{"formula": "hexafluorobutadiene adsorbed on bare α-Al2O3(0001)", "case": "molecular adsorbate, areal density 0.73 nm⁻²", "xc": "r²SCAN+rVV10", "q_ads (Bader, net) [e]": -0.35, "vacuum level shift upon adsorption [eV]": 0.87}
{"formula": "Sc-doped wurtzite GaN with Sc on 25% of cation sites", "case": "(0001) film, -3% epitaxial strain, one Ga36Sc12N48 SQS supercell", "xc": "r²SCAN+rVV10", "remark": "this method missed its lab check", "high-frequency dielectric constant perpendicular to the c axis": 5.57, "high-frequency dielectric constant parallel to the c axis": 5.84}
{"formula": "Ru(cyclo[C(CHCH3)CHCHCHCH]) adsorbed on Al-terminated RuAl(100) precovered with 7.4 Al per nm²", "case": "simulation cell of 1.07 nm² in the surface plane", "xc": "rev-vdW-DF2", "remark": "this method missed its lab check on clean surfaces", "formation energy relative to Ru(s), CH4(g) and H2(g) [eV]": 5.39, "change in adsorbate binding energy from the clean surface (positive = weakened, negative = strengthened) [eV]": -1.20}
{"formula": "porous organosilicate glass (SiCOH) with two methyl groups to three Si (modelled as Si27C18O45H54)", "case": "one Xe atom", "xc": "PBE0-D3(BJ) on r²SCAN+rVV10 geometries", "remark": "not checked against measurements; the glass is a bond-switching model; in some cells the gas only turns or shifts at the saddle, or one of the path's saddles is unconfirmed, so the barrier may be too low, or the top is approximate, as no saddle converged", "median permeation barrier over 5 cells (highest point on the lowest-barrier path through the glass, relative to the free gas) [eV]": -0.13, "overall diffusion barrier along the optimal minimum-energy path (MEP) through the glass, referenced to the lowest-energy site (5-cell median) [eV]": 0.21}
{"formula": "gaseous AlMe3(NCMe)⁻", "case": "doublet, anion of: (acetonitrile)trimethylaluminium", "xc": "ωB97X-D3(BJ)", "Al–C distance (center to ligand) [Å]": 2.007, "Al–N distance [Å]": 1.908, "smallest C–Al–C bond angle [°]": 111, "widest C–Al–C angle [°]": 112, "C-Al-N bond angle (min.) [°]": 106, "max. bond angle C-Al-N [°]": 109}
{"formula": "reactant complex (RC) of the protolysis TaCl5(g) + CH3OH(g) → Ta(CH3O)Cl4(g) + HCl(g)", "case": "total electron spin 0", "xc": "ωB97X-D3(BJ)", "H-Cl bond distance (bond that forms during the reaction) [Å]": 2.49, "H–Cl Mayer BO (bond made in the reaction)": 0.03}
{"formula": "coincidence interface of Al-terminated θ-CuAl2(001) with O-terminated α-quartz SiO2(0001)", "case": "near-coincidence 3:5 cell, rotated through 15°, SiO2 layer under 3.5% and -0.4% in-plane strain", "xc": "RPBE", "remark": "not checked against measurements; an idealized interface; the partner is strained, as a thick film wouldn't be; a lower structure may exist; the partner has distorted; the bare oxygen-rich face may have a lower form", "energy per unit area to cleave the CuAl2 just behind its interfacial layer [J m⁻²]": 1.85}
{"formula": "5-atom In nucleus on a Ru(0001) substrate", "case": "lowest-energy 3D or upright configuration", "xc": "r²SCAN+rVV10", "remark": "the program warned about an electronic state; the heaped form may be barely stable, or a saddle", "shortest In-In distance in the cluster [Å]": 2.90, "nearest-neighbor distance to a surface Ru atom [Å]": 2.61, "sum of the Bader charges of the cluster atoms [e]": 1.08, "net spin magnetisation of the cluster by Hirshfeld partitioning [μB]": 0.0, "cluster–substrate binding energy excluding the relaxation of the detached cluster (positive = bound) [eV]": 10.66}
{"formula": "cyclo[CCHCHCHCH] adsorbed on Rh(111) precovered with 3.0 I per nm²", "case": "simulation cell of 1.01 nm² in the surface plane", "xc": "r²SCAN+rVV10//rev-vdW-DF2", "remark": "the same calculation in rev-vdW-DF2 missed its lab check on clean surfaces; the slab's lower magnetic state isn't used", "formation energy w.r.t. CH4(g) + H2(g) [eV]": 5.44, "change in adsorbate binding energy from the clean surface (positive = weakened, negative = strengthened) [eV]": 0.13}
{"formula": "InGaZnO4:Sb (R3m, 11.1% substitution on the Ga site, [Sb] = 1.4×10²¹ cm⁻³)", "case": "crystal with separate Ga and Zn layers, neutral dopants in a periodic supercell, undoped r2SCAN lattice parameters, without SOC", "xc": "r2SCAN meta-GGA", "remark": "not checked against measurements; one dopant per cell can't show mixed charge states", "ratio of free-carrier concentration in the host bands to dopant concentration": 0.00}
{"formula": "Ga-doped wurtzite Al0.67Sc0.33N with Ga on 25% of cation sites", "case": "stress-free, Al20Sc16Ga12N48 SQS supercell, one configuration", "xc": "HSE06 on r²SCAN+rVV10 geometries", "remark": "this method missed its lab check", "theoretical electronic band gap (counting any defect levels) [eV]": 4.49}
{"formula": "otherwise clean silicon (001)-2×1 surface with one phosphorus atom just beneath the site", "case": "reaction SiH2Cl* → SiH2* + Cl* (decomposition of an adsorbed fragment; the group's Cl moves to a surface Si atom that is three or more bonds from its site, and its Si atom bonds to a surface Si atom that is two bonds from its site) at the two atoms of one dimer (Si-SiH2Cl and Si-Cl), 2.36 nm² slab cell", "xc": "r²SCAN+rVV10", "remark": "not checked against measurements; its electronic state is in doubt", "reaction energy to the product, at the best site found [eV]": -1.08}
{"formula": "polar orthorhombic (Pca21) HfO2 with Ce on 12.5% of the cation sites", "case": "(001) film at 0% biaxial strain, one quasi-random Hf28Ce4O64 cell", "xc": "r²SCAN+rVV10", "mean Born charge of cerium [e]": 5.49, "mean Born charge of hafnium [e]": 5.27, "mean Born charge of oxygen [e]": -2.65}
{"formula": "Mo3Al", "sg": "Pm-3n", "case": "(211) surface, outer planes as cut: Mo2/Al2Mo2/Mo2/Mo2 at depths of 0.0/0.5/1.0/2.0 Å", "xc": "r²SCAN+rVV10//rev-vdW-DF2", "remark": "not checked against measurements", "E_vac − EF [eV]": 4.37}
{"formula": "the reactant complex of the gas-phase reaction Si(CH3)3(NHSi(CH3)3) + SiF(OH)(OSiH3)2 → Si(CH3)3(OSiF(OSiH3)2) + Si(CH3)3(NH2)", "case": "singlet; second reactant: a molecular model of a silanol beside a fluoride; surface modeled: silica", "xc": "ωB97X-D3(BJ)", "molar entropy at 298 K and 1 bar referenced to the isolated reactants [J/(mol K)]": -214.6, "Hirshfeld fragment charge (first reactant) [e]": 0.14}
{"formula": "beryllium-doped ZrO2 in the polar Pca2_1 phase, Be on 3.12% of cation sites with compensating V_O on 1.56% of O sites", "case": "Zr31BeO63 SQS (one configuration), (001) film, in-plane strain 0% biaxial, single domain, long axis labelled 1, polarization axis labelled 3 with its sense taken from the fluorite parent", "xc": "DFT (PBEsol)", "remark": "not checked against measurements", "second-order elastic constant C44 [GPa]": 75, "second-order elastic constant C55 [GPa]": 67, "second-order elastic constant C66 [GPa]": 105}